Q: What does PBE give for B2NP (R3m) (-1% biaxial strain in the (0001) plane)?
A: The lowest Γ-point phonon frequency excluding acoustic modes (imaginary reported as negative) is 297.7 cm⁻¹.

Task: estimate the MACE-MPA-0 (machine-learned potential) result for ZrNb2CN2 (Immm).
Answer: lowest Γ-point phonon frequency excluding acoustic modes (imaginary reported as negative) 100.8 cm⁻¹